Calculated properties

PBE0-D3(BJ)//ωB97X-D3(BJ) gives the unimolecular decomposition of FeF2(CO)(g) to FeF(CO)(g) and F(g) (remark: not checked against measurements) a bond dissociation energy at 0 K of 4.68 eV. r2SCAN meta-GGA gives an ordered alloy with Ga on 1 of 8 Al sites in AlN (P63mc) (wurtzite structure, neutral Al7GaN8 cell of symmetry P3m1, in shear on (10-10) along [-12-10], other stresses relaxed) (remark: on a coarse k-mesh that may miss the band edges) a band gap (from the highest filled to the lowest empty level, so zero if the guest adds carriers, at r2SCAN's highest stress) of 3.53 eV. LAK on r²SCAN geometries gives an H atom (of a hydroxyl; nearest O at 1.010 and 1.49 Å; its O has Ga at 1.82 Å (which has 4 O), In at 2.13 Å (6 O)) at interstitial H (charge +1; as a hydroxyl; nearest metals Ga at 2.3 Å, Ga at 2.3 Å, Zn at 2.4 Å, Zn at 2.5 Å and In at 2.6 Å) in amorphous In-Ga-Zn oxide (In:Ga:Zn = 2:2:1) (remark: such values missed their lab check, which had only other elements; a learned potential made the glass; includes a lasting rearrangement of the glass) a quadrupole coupling C_Q of ²H of 0.153 MHz and a field-gradient asymmetry η of 0.17. B3LYP-D4/C-PCM predicts that the first transition state in the aqueous cleavage of the Ga-N bond of [Ga(OH)3-NH2]⁻ (a cluster model of GaN in an alkali) by HF2⁻ (3 further explicit waters, etchant at 1 mol/L, a path on which the metal first binds the new group; at this point: Ga-F forms) (remark: continuum solvation is poor at so high a charge) has a Ga-N distance (bond to the leaving group) of 1.993 Å, a magnitude of the imaginary frequency of 72 cm-1, a Ga-F distance (forming bond) of 2.651 Å and an angle between the forming bond and the bond to the leaving group of 78 degrees. DD-r²SCAN gives a Ti–vacancy defect pair (Ti_Hf–V_O) in o-hafnia (#29) (in its lowest form at each charge) (remark: not checked against measurements) a lowest principal value of the elastic dipole (positive if it expands the crystal) (charge +2, Fermi level at the valence band top) of -14.7 eV, a middle principal value of the elastic dipole (positive if it expands the crystal) (charge +2, Fermi level at the valence band top) of -6.2 eV and a highest principal value of the elastic dipole (positive if it expands the crystal) (charge +2, Fermi level at the valence band top) of 0.6 eV. spin-polarized r²SCAN+rVV10 on geometries relaxed without spin predicts that a shorted capacitor of wurtzite Al0.67Sc0.33N (0001) between Pt(111) electrodes (12 cation planes thick, ordered alloy with zigzag chains of the rarer cation, fcc Pt strained to fit the film, abrupt single-domain model) (remark: the same calculation in r2SCAN+rVV10 missed its lab check; includes any change in the interface's bonding) has a change in the electron barrier on polarization switching (pointing away from the electrode minus toward it) of -0.33 eV. HSE06 (partly with r²SCAN force constants) + T-matrix and Boltzmann transport predicts that Zr on the In site (Zr_In) in zinc-blende indium(III) phosphide (charge +1, no free-carrier scattering) (remark: the same calculation in r2SCAN missed its lab check on dopants that give free carriers; the defect's scattering is probably a little low) has a threshold defect concentration (lowering the lattice thermal conductivity at 300 K by 10%) of 5.5e+18 cm⁻³ and a threshold defect concentration (lowering the lattice thermal conductivity at 300 K by 50%) of 8e+19 cm⁻³. r²SCAN-D4//ωB97X-D3(BJ) gives the S(OH) + O⁺ + 2e⁻ channel in the electron ionization of gas-phase SO(OH) (remark: not checked against measurements) a thermochemical threshold energy at 0 K of 18.84 eV. RPBE//rev-vdW-DF2 gives CN adsorbed on CoSi(100) exposing both Co and Si atoms (remark: the same calculation in rev-vdW-DF2 missed its lab check) a formation energy (against CH4(g), NH3(g) and H2(g)) of 2.73 eV. ωB97M-V/C-PCM//B3LYP-D4 predicts that the aqueous oxidation of the Ge-H bond of Ge(GeH3)2(SiH3)-H (a cluster model of SiGe) by HO2⁻ (3 further explicit waters, etchant at 1 mol/L, one-step oxidation) (remark: this method missed its lab check; the change with temperature is unreliable; B3LYP-D4 and ωB97M-V disagree, so the saddle may be misplaced; probably too high, as this functional overestimates saddles with a long O-O bond; ωB97M-V's barriers for Ge and SiGe are far above those from measured etch rates) has a log10 of the Eyring rate per bond in s⁻¹ (80 °C, 1 mol/L of etchant) of -8.3. r²SCAN-D4//ωB97X-D3(BJ) predicts that gaseous CF3CF=CH2 (name: 2,3,3,3-tetrafluoropropene) (remark: this method's mean absolute error is over its lab check's limit) has a vertical ionization energy of 10.91 eV. optB86b-vdW on r²SCAN geometries gives Mo interstitial migration in WC (tungsten carbide) (#187) (remark: not checked against measurements) a migration barrier (within the (001) plane) of 2.15 eV, a upper bound on the migration barrier (in all three dimensions) of 3.71 eV and a solution energy at the highest saddle (against bulk Mo) of 13.16 eV. r²SCAN+rVV10 predicts that the polar Pca2₁ phase of ZrO2 with 12.5 cat.% La and compensating vacancies on 3.12% of O sites ((001) film at 0% biaxial strain, one quasi-random Zr28La4O62 cell) (remark: not checked against measurements; the polar phase is strongly distorted) has a lattice constant a of 5.275 Å, a lattice constant b of 5.140 Å and a lattice constant c of 5.195 Å. HSE06 (relaxed in HSE06) predicts that a hole-induced peroxide defect (self-trapped holes, net charge +2) in amorphous In-Ga-Zn oxide of atomic ratio In:Ga:Zn = 2:3:1 (on atoms within a few Å of an O site at the top of the valence band, originally bonded to Ga at 1.79 Å, In at 2.06 Å) (remark: a learned potential made the glass; not checked against measurements, and a related check on crystals missed; one site in one model; includes a lasting rearrangement of the glass) has an effective correlation energy U of -0.87 eV. rev-vdW-DF2 predicts that C2 adsorbed on O-precovered Ru(0001) with 7.9 O atoms per nm² (1.02 nm² cell) (remark: the layer rearranges into a higher form than its reference, and a lower one may exist) has a net Bader charge on the adsorbate of -0.79 e, a work function change on adsorption of 0.15 eV and a highest harmonic wavenumber of the adsorbate of 1395 cm-1. r²SCAN-D4//ωB97X-D3(BJ) predicts that gaseous C2H (name: ethynyl radical) has an adiabatic ionization energy of 11.34 eV. ωB97M-V/SMD//B3LYP-D4 with 12 explicit outer waters gives the formation of [Co(H3SiO4)(H2O)5]⁺ from [Co(H2O)6]²⁺ and H3SiO4⁻ with release of H2O in aqueous solution (ligand, in any protonation state: silicate) (remark: this method missed its lab check; the method's mean absolute error on like measurements is 1.8 log units) a log10 of the binding constant at 25 °C of 3.5 and a standard Gibbs energy of reaction at 25 °C of -20.1 kJ/mol. HSE06 hybrid DFT predicts that As on N's site in beta-Si3N4 (P63/m) (charge +1, spin 1/2, on the N site with 3 Si at a mean 1.73 Å, about C3h symmetry, nucleus: As with 3 Si at 2.18 Å, part of the defect and with the most spin) (remark: this charge is never the stable one) has a quadrupole coupling eQVzz/h of ⁷⁵As of 186 MHz, a field-gradient asymmetry η of 0.00, a net spin on the atom (in its Voronoi cell) of 0.611 electrons, a net s spin on the atom (in its PAW sphere) of 0.013 electrons, a net p spin on the atom (in its PAW sphere) of 0.368 electrons and a net d spin on the atom (in its PAW sphere) of -0.002 electrons. optB88-vdW//rev-vdW-DF2 gives the reaction AlH(Me-amd)* → Al(Me-amd)* + H* on Al/Rh-terminated RhAl(110) (Me-amd: N,N'-dimethylacetamidinate) (remark: this method puts whole depositions too far uphill) a reaction energy (each species adsorbed separately) of -0.01 eV. transition-state theory on rev-vdW-DF2//r²SCAN+rVV10 gives HfCl4 adsorbed on a full inhibitor layer of trimethoxy(propyl)silane (bound by Si(nPr)(OMe)3 + H* → SiC5H13O2* + CH4O; 1.6 per nm²) on amorphous Ta2O5 film surface with an areal OH density of 4.7/nm² (1.27 nm² cell) (remark: not checked against measurements; one patch of a glass that a learned potential made; the slab has a lower form; with estimated vibrations) a Arrhenius activation energy of molecular desorption (250 °C) of 1.27 eV, a log10 of the rate constant of molecular desorption in s⁻¹ (150 °C) of 1.9, a log10 of the rate constant of molecular desorption in s⁻¹ (250 °C) of 4.9 and a log10 of the rate constant of molecular desorption in s⁻¹ (350 °C) of 6.8. ωB97M(2)//PBE0-D3(BJ) gives the gas-phase reaction LaH3 → LaH2 + H (remark: not checked against measurements) a bond dissociation enthalpy at 298 K of 285.6 kJ/mol. r²SCAN+rVV10 predicts that SiH4 adsorbed on bare Ni(100) (coverage 1.04 per nm², reacted: split into SiH (on Ni) and 3 × H (on Ni), 3 Si-H bonds opened) has a nonlocal dispersion term of the adsorption energy of -0.31 eV. ωB97X-D3(BJ) predicts that gaseous SiMeF2 (name: difluoro(methyl)silicon) has a Hirshfeld charge on the Si atom of 0.43 e, a Hirshfeld charge on the methyl ligand of -0.03 e, a Hirshfeld charge on each F atom of -0.20 e, a Hirshfeld spin population on the Si atom of 0.74, a Hirshfeld spin population on the methyl ligand of 0.14 and a Hirshfeld spin population on each F atom of 0.06. r²SCAN on r²SCAN+rVV10 geometries gives an O atom (bonded to H and C) of intact adsorbed acetic acid on p(2×2) asymmetric-dimer reconstruction of clean Ge(100) (coverage 0.78 per nm²) (remark: less sure, as electrons probably drifted into a level that the hole pulls down) a Bader charge of O (with the core hole, counting its charge) of -0.77 e and an adsorbate's gain of Bader electrons with the core hole (which overstates the charge transfer) of 0.41. r²SCAN+rVV10 gives the reaction Mo(NMe2)4 → C8H23MoN4* + H* (by C-H scission, on the surface's metal atoms; Mo(NMe2)4 = tetrakis(dimethylamido)molybdenum) at a full inhibitor layer of aniline (bound by aniline → C6H6N* + ½ H2; 4.5 per nm²) on bare TiN(100) slab (1.78 nm² cell) (remark: not checked against measurements; from a constrained structure, not a true saddle; its electronic state is in doubt; the inhibitors move aside, over an unknown barrier) an activation barrier (from the adsorbed state) of 4.31 eV. DFT (PBEsol) predicts that Ag on Ti's site next to a vacancy of Ti in C54 TiSi2 (Fddd) (in the lowest form on its migration path) (remark: a rival form or path lies close; not checked against measurements) has a lowest principal value of the elastic dipole (positive if it expands the crystal) of -5.4 eV, a middle principal value of the elastic dipole (positive if it expands the crystal) of 1.2 eV and a highest principal value of the elastic dipole (positive if it expands the crystal) of 4.0 eV. PBEsol ΔSCF on r²SCAN+rVV10 geometries predicts that an O atom (in OH; bonded to H, and to 3 W of the surface; one of 2 alike) of reacted H2O2 (split into 2 × OH (on W)) on clean W(110) surface (coverage 0.88 per nm²) (remark: not checked against measurements; other products may be lower) has a core-level O 1s binding-energy shift (relative to O bonded to H and O in gaseous H2O2, after adding the adsorbate-free surface's work function) of -3.21 eV. r²SCAN+rVV10 gives wurtzite GaN with Sr on 12.5% of the cation sites and Ti on 12.5% of the cation sites (stress-free, one quasi-random Ga36Sr6Ti6N48 cell, uniform polarization reversal through the layered hexagonal structure) a volume per cation site (at the transition state) of 24.22 Å³, a c/a ratio (at the transition state) of 1.372 and a calculated band gap (at the transition state) of 1.44 eV. ωB97X-D3(BJ) gives the transition state of the gas-phase abstraction Cu(iPr-amd) + Cl → Cu(CH3CH(CH3)NC(CH3)NC(CH3)CH3) + HCl (doublet path; iPr-amd: N,N'-diisopropylacetamidinate) a C-H distance (breaking bond) of 2.28 Å, a C-H Mayer bond order (breaking bond) of 0.06, a Cl-H distance (forming bond) of 1.32 Å and a Cl-H Mayer bond order (forming bond) of 0.81. dielectric-dependent range-separated hybrid r²SCAN gives Cd_Sn in free-standing monolayer 1T-SnS2 (remark: the defect holds the carrier little better than the perfect sheet does; the same atoms are lower as another defect; such values missed their lab check) a transition level above valence band (+2/+1) of 0.25 eV, a transition level below conduction band (+2/+1) of 3.33 eV and a transition level relative to the vacuum level (+2/+1) of -7.77 eV. r²SCAN+rVV10 gives SiCl4 adsorbed on OH-terminated 4H-SiC(0001), with one OH on each top Si atom (coverage 1.02 per nm², intact) (remark: an idealized termination) a net Bader charge on the adsorbate of 0.02 e and a vacuum level shift on adsorption of -0.04 eV. HSE06 on r²SCAN+rVV10 geometries predicts that Hf0.5Zr0.5O2 + 18.8 at.% Ce (cation basis), orthorhombic Pbca, antipolar (stress-free, one quasi-random Hf13Zr13Ce6O64 cell) (remark: not checked against measurements) has a highest filled level relative to the polar Pca21 phase's (aligned at the anions) of -0.09 eV and a lowest empty level relative to the polar Pca21 phase's (aligned at the anions) of 0.01 eV.